DFT results

Q: What does PET-OMat-S+D3(BJ) (machine-learned potential) give for trigonal ordered W0.5Mo0.5S1.5Te0.5 [P3m1] (-1.5% biaxial strain in the (0001) plane) (remark: without LO-TO splitting)?
A: The ω_max(Γ) is 454 1/cm.

Task: estimate the PBE+U result for Bi2RuAlO6 [R3] (on the lattice of Bi2RuFeO6).
Answer: total magnetic moment per atom 0.09 μ_B/atom